DFT results

At the r²SCAN+rVV10 level, a free-standing (010) film of 6 cation layers cut from monoclinic (P21/c) HfO2 (with 2 × (O replaced by NH) on each face per 26 Å² cell) (remark: not checked against measurements; sensitive to the arrangement of H; the k-mesh can miss a band edge) shows an electron affinity from the bulk CBM, averaged over both surfaces of 1.24 eV.
At the HSE06 on r²SCAN+rVV10 geometries level, a free-standing ZrO2 slab (parent phase: polar orthorhombic Pca21, orientation: (010), cation layers: 6) (bulk P along [001], NH3 surface density of 2 per 27 Å² on each of the two faces) (remark: not checked against measurements; sensitive to the arrangement of H; the k-mesh can miss a band edge) shows an electron affinity from the bulk CBM, averaged over both surfaces of 0.53 eV.
At the r²SCAN+rVV10 level, a free-standing (001) slab of monoclinic (P21/c) Hf0.5Zr0.5O2 with 6 cation layers (ordered in alternate Hf and Zr planes, both in-plane lattice constants strained by -3%, zero adsorbate coverage) (remark: not checked against measurements; the k-mesh can miss a band edge) shows an electron affinity χ referenced to the bulk CBM on the side with the higher vacuum level of 3.52 eV and an electron affinity from the bulk CBM at the surface with the lower vacuum level of 3.41 eV.
According to one-shot HSE06 on r²SCAN+rVV10 orbitals and geometries, a free-standing (001) film of 6 cation layers cut from anatase (I41/amd) TiO2 (2×2 cell, with 6 H2O taken up on each face per 57 Å² cell) (remark: not checked against measurements; some molecules are loosely bound and turn easily; sensitive to the arrangement of H; one-shot gaps come out too wide in this compound; the k-mesh can miss a band edge) has an electron affinity χ referenced to the bulk CBM on the side with the higher vacuum level of 2.97 eV and an electron affinity from the bulk CBM at the surface with the lower vacuum level of 2.90 eV.